DFT results

According to B3LYP-D4/C-PCM with no outer waters, aqueous [Cr(NH3)2(OH)(H2O)3]²⁺ (octahedral, quartet) has a Cr–N(ammine) bond distance of 2.060 Å, a Cr–OH bond length of 1.863 Å, a shortest Cr–O(aqua) bond length of 2.070 Å and a length of the longest chromium–water bond of 2.086 Å.